Computed values

Within r²SCAN+rVV10, NaBaSr2GaSbAsTe2 in P21/c is found to have a net moment of 0.00 μB/atom. The (100) face of CaBiMn2GaO8 in P21/m was studied in r²SCAN+rVV10, where its surface energy equals 0.50 J/m2. A Li_Zn center in ZnGaON in Pmn21 was studied in r²SCAN, against HSE06's band edges, where its defect's acceptor level, above the valence-band top equals 0.96 eV and its defect's deepest level, from the nearer band edge equals 0.96 eV. Within HSE, Hf2N2Te in P42/nmc is found to have a computed least direct gap of 2.09 eV and a computed band gap with spin-orbit coupling of 1.96 eV. GaCrMo2O8 in Immm was studied in r²SCAN, where its volume equals 10.4 Å³/atom. Within r²SCAN, Gd2Th2UO10 in Immm is found to have a volume of 13.6 Å³/atom. Within r²SCAN, Na3AuRu4O12 in R3 is found to have a volume of 12.3 Å³/atom. Within r²SCAN, Ti7Al3B20 in P6/mmm is found to have an energy of formation of -0.78 eV/atom. Within r²SCAN, Ti17Ta3PtAu11C16 in P-3m1 is found to have a density of 10.57 g/cm³, an energy above competing phases of 28 meV/atom, a cohesive energy of 6.36 eV/atom and a states at Fermi level of 0.43 per eV per atom. Sr2InSb2F in P42/mcm was studied in HSE, where its computed least direct gap equals 1.46 eV and its computed band gap with spin-orbit coupling equals 1.16 eV. LiSr3AlAs2Se2 in P2/m was studied in DD-r²SCANH with spin-orbit coupling, where its computed band gap equals 1.96 eV. A P_S center in LiLa3SiS7 in P63 was studied in the study of a defect (r²SCAN, against HSE06's band edges), where its defect's formation energy in mid-gap, under the growth that favours it equals 1.08 eV, its peak energy of the acceptor's emission equals 1.23 eV and its defect's classical barrier to capture equals 0.62 eV.